Q: What does r2SCAN+rVV10 give for HoAgS2 (P3m1)?
A: The mass per unit volume is 6.17 g/cc and the energy above the lowest-energy combination of other phases is 18 meV atom⁻¹.

Task: estimate the r2SCAN+U result for V_{Ni}⁰ in orthorhombic MgNiGeO4 (Imma).
Answer: total magnetic moment change ΔM upon vacancy formation 2.2 μB